DFT results

crystal & space group & system & method & remark & result \\
\hline
bulk ScF3 & Pm-3m & etch reaction ScF3(s) + HCOOH(g) → ScF2(HCOO)(g) + HF(g) & ωB97M-V//r2SCAN+rVV10 & only r2SCAN+rVV10 has a lab check's verdict & overall energy of reaction per atom etched 3.41 eV \\
product complex (PC) for the silylation CuCl(g) + Si$_2$Cl$_6$(g) → Cu(SiCl$_3$)(g) + SiCl$_4$(g) & - & singlet & r2SCAN-D4//ωB97X-D3(BJ) & not checked against measurements & H(298 K) − ΣH(free reactants, 298 K) -114.0 kJ mol⁻¹ \\
S in place of one Co atom in the top plane of the ferromagnetic Co(0001) surface & - & - & rev-vdW-DF2 & this method missed its lab check on pure metals & substitution energy E$_{sub}$ with μ_S = E(H$_2$S) − E(H$_2$) in the gas phase and μ_Co from FM bulk Co -1.24 eV; energy change on moving the impurity to this site from an equivalent site 4.0 Å below the surface -1.74 eV \\
free-standing (001) slab of tetragonal (P42/nmc) HfO$_2$ with 6 cation layers & - & indexed on a 3.6 × 3.6 × 5.2 Å cell, at +1.5% biaxial strain, bare & LDA on r2SCAN+rVV10 geometries & not checked against measurements; it may have no barrier to the lower form; only metastable & specific surface energy (mean of both faces, relative to the equally strained crystal) 1.63 J/m²; ΔE vs. unstrained bulk m-phase (P21/c) 614.3 meV per cation; absolute electrostatic potential energy difference between the vacuum regions on either side of the slab 0.00 eV \\
wurtzite ZnO with uncompensated vacancies on 4.17% of the O sites & - & stress-free, Zn48O46 cell, single domain & DFT-LDA & not checked against measurements & piezoelectric coefficient e$_{33}$ 1.25 C/m2; piezoelectric coefficient e$_{31}$ -0.59 C/m2; piezoelectric coefficient e$_{15}$ -0.46 C/m2; thin-film piezoelectric stress constant e31,f (clamped) -1.22 C/m2 \\
Cu in place of one Rh atom 3.3 Å below the Si-terminated MnP-type RhSi(011) surface & - & axes b < a < c & BEEF-vdW on rescaled rev-vdW-DF2 geometries & the same calculation in rev-vdW-DF2 missed its lab check on pure metals & E$_{sub}$ (Cu replacing Rh, solid Cu and Rh as references) 1.53 eV \\
In-Ga-Zn oxide (amorphous, 1:1:2 metal atomic ratio) & - & O atom (neighbours Zn at 1.94 Å (which has 4 O), Zn at 2.10 Å (5 O), In at 2.18 Å (5 O), In at 2.30 Å (6 O)), defect-free, quenched sample 3 & r²SCAN & not checked against measurements; a learned potential made the glass & O 1s binding energy shift in the initial-state approximation, relative to the O mean in the pristine film 0.07 eV \\
near-interface oxygen vacancy in a-ZrO$_2$/a-Al$_2$O$_3$ & - & 1.7 Å into the amorphous ZrO2 from interface 2, at a site bonded to 1 Al + 2 Zr & r²SCAN & one site in one model; shallow levels aren't counted; a nearby site is lower; a lower state of another sort isn't counted; includes a wider rearrangement of the stack; the carrier is trapped on other atoms nearby; a lower structure may be missing & equilibrium trap charge state with E$_F$ at E$_v$ of a-ZrO$_2$ 2 e; stable charge q with the Fermi energy at the amorphous ZrO$_2$ conduction-band edge 1 e \\
HfZrO4 & Cmmm & C on Hf's site & r²SCAN & - & carbon Bader net charge at a total defect charge of +4 2.32 e; carbon Bader net charge at a total defect charge of 0 2.34 e; carbon Bader net charge at a total defect charge of -2 1.25 e \\
diamond-cubic germanium & - & substitutional arsenic next to fluorine at an interstitial site, at the measured lattice, charge 0, atom: Ge with 1 F at 2.02 Å, 3 Ge at 2.45 Å and 1 As at 2.67 Å, 2.0 Å from the defect & r²SCAN & - & ground-state q$_{Bader}$(Ge) 0.41 e; change in Ge Bader charge relative to the perfect crystal 0.41 e \\
bare TiN(100) facet & - & reaction MoCl5 → MoCl4* + Cl* (dissociative adsorption), 1.16 nm² cell & r2SCAN+rVV10 & its electronic state is in doubt & change in activation energy on including ZPE, with the adsorbed state as the initial state -0.01 eV; zero-point vibrational energy (ZPVE) correction to the TS energy, relative to the separated reactants 0.04 eV; ZPE shift of the initial-state adsorption energy (before reaction) 0.05 eV \\
substitutional chlorine impurity (Cl_O) in an amorphous oxide of In and Zn in the atomic ratio 5:1 & - & mean over sites, Fermi level at the conduction band minimum, against ½Cl2 and ½O2 & HISS & a learned potential made the glass; not checked against measurements; the sites that gave a value needn't be typical; some sites trap no further electrons; some of its traps are shallow in r2SCAN, and may ionise in a larger cell & formation energy in charge state -1 3.62 eV \\
clean NiSi(010) facet (space group No. 62 in the Pnma setting, shortest lattice vector b) & - & tricarbonyl(trimethylenemethane)ruthenium adsorbed on a full inhibitor layer of (dimethylamino)trimethylsilane (bound by SiMe3(NMe2) → SiC5H14N* + ½ H2; 0.9 per nm²), 1.13 nm² cell & transition-state theory on rev-vdW-DF2//r2SCAN+rVV10 & not checked against measurements; the slab has a lower form; with estimated vibrations & Arrhenius activation energy for molecular desorption (250 °C) 0.82 eV; log10 of the rate coefficient for molecular desorption in s⁻¹ at 150 °C 10.0; log10 of the rate coefficient for molecular desorption in s⁻¹ at 250 °C 11.8; log10 of the rate coefficient for molecular desorption in s⁻¹ at 350 °C 13.1 \\
initially clean Al(110) after adsorption of 17.8 Br atoms per nm² & - & reaction Br(g) → Br(surface), 0.90 nm² cell & r2SCAN+rVV10 & this method missed its lab check; a rebuilt layer, which a real surface needn't reach & average reaction energy from zero to this coverage -2.99 eV \\
neutral P atom interacting with a neutral Se atom in vacuum & - & lowest electronic state found, head-on collision, by centre-of-mass energy & scalar-relativistic Hartree-Fock & not checked against measurements & r$_{min}$ at 1 eV 1.710 angstrom; r$_{min}$ at 3 eV 1.629 angstrom; r$_{min}$ at 10 eV 1.471 angstrom; r$_{min}$ at 30 eV 1.265 angstrom; r$_{min}$ at 100 eV 0.982 angstrom; r$_{min}$ at 300 eV 0.725 angstrom \\
8-formula-unit CaTiO$_3$ perovskite supercell with 2 Hf substituted for Ti & - & one quasi-random cell, stress-free, space group P21, pseudocubic axes a ≤ b ≤ c, single domain at 0 K and fixed strain & DFT-LDA & the same calculation in r2SCAN+rVV10 missed its lab check; functionals disagree over twofold along one direction; r2SCAN+rVV10 overestimates undoped CaTiO3's permittivity & ⟨ε$_s$⟩ 129; static dielectric constant along a 191; static dielectric constant along b 81.4; c-axis static dielectric constant 115 \\
4H-silicon carbide & - & boron on the silicon site next to hydrogen at an interstitial site, 4H polytype, charge -1, spin 1/2, on the hexagonal site of Si, about C3v symmetry & HSE & - & combined contribution of all boron atoms to the net spin magnetisation 0.33 electrons; combined contribution of all carbon atoms to the net spin magnetisation 0.24 electrons; combined contribution of all hydrogen atoms to the net spin magnetisation 0.03 electrons; combined contribution of all silicon atoms to the net spin magnetisation 0.39 electrons \\
interstitial La in a-SiN:H with 20 at.% H & - & mean over cells' lowest sites & PBEsol on r2SCAN geometries & not checked against measurements; the glass is a bond-switching model; charge or spin leaves the guest in some cells; the guest binds to a flaw of the glass in some cells; this method may prefer other sites & transition level ε(1+/0) measured from the VBM 2.90 eV \\
InMe3 adsorbed on bare Pt(111) & - & coverage 0.94 per nm², reacted: split into InCH3 (on Pt) and 2 × CH3 (on Pt), 2 In-C bonds opened & r2SCAN+rVV10 & - & net Bader charge of the original adsorbate species 0.70 e; adsorption-induced work function change -1.15 eV \\
subsurface O_i beneath Al/Ir-terminated IrAl(110) & - & the most weakly bound atom of an adsorbed layer of 9.8 O atoms/nm² (5 per cell), with the others left on the surface, most stable site up to 2.15 Å deep & rev-vdW-DF2 & - & max. host atom displacement (combined effect of all O in the cell) 1.05 angstrom; elastic energy stored in the cell's host lattice by all its oxygen atoms 3.73 eV \\
the reaction cyclo[C(CH2CH3)(SiI)CHCHCHCH]* → (EtCp)* + SiI* on Si-terminated NiSi2(111) & - & - & rev-vdW-DF2 & not checked against measurements & reaction energy at infinite separation of the adsorbed species 0.13 eV \\
EtI adsorbed on Si(100)-(2×1), with one OH and one H on each dimer, and every OH on the same side of the row & - & coverage 0.85 per nm², intact & r2SCAN+rVV10 & - & adsorbate net charge from Bader analysis 0.05 e; vacuum level shift upon adsorption -0.19 eV \\
single Zr adatom on a free-standing pristine 1H-MoTe$_2$ monolayer & - & - & rev-vdW-DF2 on r2SCAN+rVV10 geometries & not checked against measurements; the top is a crossing of two electronic states; a trap on the path costs more to leave; assumes that the spin changes freely & ΔE‡ for passage through the sheet, relative to the landing site 0.28 eV \\
noncentrosymmetric orthorhombic Pca2₁ polymorph of Hf$_{0.5}$Zr$_{0.5}$O$_2$ & - & (001) film at +1% biaxial strain, one quasi-random Hf16Zr16O64 cell, uniform polarization reversal with oxygen crossing the cation planes, through Pbcm & DFT-LDA & the same calculation in r2SCAN+rVV10 missed its lab check; real films switch at far lower fields & E$_c$ (intrinsic, max. path slope, forward) 15.7 MV/cm; E$_c$ (intrinsic, max. path slope, backward) 15.7 MV/cm \\
MoO$_2$Cl$_2$* + SiH$_3$* → MoO$_2$Cl* + SiH$_3$Cl* on Mo$_3$Si(110) (Si termination) & - & - & harmonic transition-state theory on optB88-vdW//rev-vdW-DF2 & the same calculation in rev-vdW-DF2 missed its lab check on barriers & log₁₀(k$_1$/s⁻¹), forward step, per site with θ = 1 for each adsorbed reactant, T = 200 °C 3.6; log₁₀(k$_1$/s⁻¹), forward step, per site with θ = 1 for each adsorbed reactant, T = 300 °C 5.2; log₁₀(k$_1$/s⁻¹), forward step, per site with θ = 1 for each adsorbed reactant, T = 400 °C 6.4; log10 of the reverse reaction rate per site in s⁻¹ at unit coverages and 300 °C 2.9 \\
cubic gallium antimonide & F$\bar{4}$3m, cubic & 30° Shockley partials, Burgers vector 1/6⟨112⟩, line along ⟨110⟩, glide plane (111), core structure: Ga core: glide set, with its core atoms paired along the line; Sb core: glide set, unreconstructed, dipole array with cores 21 Å apart & HSE06 on r2SCAN geometries & this method missed its lab check; the cell has little or no gap, so it may not be converged; bands overlap or are partly filled & topmost filled level over both cores, measured from the top of the bulk valence band, at a bulk gap of 0.78 eV 0.05 eV; lowest empty electronic level of the two cores, referenced to the bulk E$_v$ (E$_g$,bulk = 0.78 eV) 0.13 eV \\
H_i in amorphous InGaZnO$_4$ generated with a cooling rate of 3 K/ps & - & mean over 3 sites with 1 In + 2 Zn around the site, Fermi level at the conduction band minimum, against ½H2 & HSE & a learned potential made the glass; not checked against measurements & defect formation energy for q = -1, with only the hydride counted at q = -1 1.35 eV \\
bare W(110) surface & - & tetrakis(tert-butoxo)hafnium adsorbed on a full inhibitor layer of butanethiol (bound by BuSH → C4H9* + S* + ½ H2; 2.7 per nm²), 1.48 nm² cell & rev-vdW-DF2//r2SCAN+rVV10 & not checked against measurements; the inhibitors move aside, over an unknown barrier & molecular ΔE$_{ads}$ (negative for binding) -0.80 eV \\
(10$\bar{1}$0)-oriented AlN functionalized with a single NH$_2$ at every surface Al site and a single H at every surface N site & - & reaction N-AlMe2* + NH2 → N-AlMe(CH2)* + NH3 (hydrogen abstraction by a radical; following N-H* + AlMe3 → N-AlMe2* + CH4; the grafted Al is bonded to one N and one NH2 of the surface), 0.93 nm² cell & RPBE//r2SCAN+rVV10 & not checked against measurements & overall reaction energy ΔE (isolated reactants → isolated products) -0.53 eV; reaction energy ΔE from non-interacting reactants to adsorbed products, desorption not included -0.50 eV; ΔE for desorption of the volatile product -0.03 eV \\
Co(CH$_2$CHCH$_2$)(CO)$_3$(a) → Co(CO)$_3$(a) + CH$_2$CHCH$_2$(a), CoAl(110), Al/Co termination & - & - & r2SCAN+rVV10//rev-vdW-DF2 & this method puts whole depositions too far uphill; the slab's lower magnetic state isn't used & reaction energy at infinite separation of the adsorbed species -3.22 eV \\
orthorhombic Hf$_2$Al$_3$ & Fdd2, orthorhombic & r2SCAN structure, axes c < a < b & r²SCAN & - & a-axis ρ₀λ figure of merit in the constant-mean-free-path approximation 20.5 ×10⁻¹⁶ Ω m²; product of bulk resistivity and electron mean free path for current along b, with constant mean free path 25.5 ×10⁻¹⁶ Ω m²; c-axis ρ₀λ figure of merit in the constant-mean-free-path approximation 13.7 ×10⁻¹⁶ Ω m²; resistivity × mean free path (constant MFP, based on direction-averaged conductivity) 18.6 ×10⁻¹⁶ Ω m² \\
the gas-phase dissociative ionization e⁻ + Mo(CO)2(PMe3) → Mo(CO)(PMe3)⁺ + CO + 2 e⁻ & - & - & ωB97M-V//ωB97X-D3(BJ) & not checked against measurements; far from the other functionals & thermodynamic threshold energy at 0 K 7.66 eV \\